Simulation summary

r2SCAN with HSE06 band edges predicts that La at the Zn position in ordered inverse spinel Zn2SnO4 (#91) (4c site, 4 oxygen neighbours, average distance 1.99 Å, chemical potentials fixed at the pure-element values) (remark: not converged with the cell's size; not checked against measurements) has a defect formation energy E^f for a mid-gap Fermi level of -4.95 eV and a lowest-formation-energy charge state at midgap of 1 e. rev-vdW-DF2 with HSE06 band edges gives Fe at the Al position in zincblende AlAs (#216) (each chemical potential set to the energy per atom of the pure element) (remark: not checked against measurements) a defect formation energy E^f for a mid-gap Fermi level of 2.30 eV and a lowest-formation-energy charge state at midgap of 0.00 e.